Simulation summary

We ran DFT-LDA on VAlSe2S2 (Pm, monoclinic) and found that its density of states within about 0.2 eV of the Fermi level is 0.432 states/eV per atom, its spin polarisation near the Fermi level is 15.30 % and its largest spin moment on one atom is 0.171 μB.

We ran optB88-vdW on fcc Ir (110) (Fm-3m, cubic) (4.1 Å thick layer) (remark: doubtful) and found that its density of states within about 0.2 eV of the Fermi level is 1.820 states/eV per atom.

We ran GGA-PBEsol on the (11-20) surface of TiAl4 (R-3m) (7.3 Å film) (remark: doubtful) and found that its density of states within about 0.2 eV of the Fermi level is 0.597 states/eV per atom.

When a (110) slab of beta-brass (ZnCu) (12.3 Å thick layer) is calculated with optB88-vdW, the density of states within about 0.2 eV of the Fermi level is 0.280 states/eV per atom.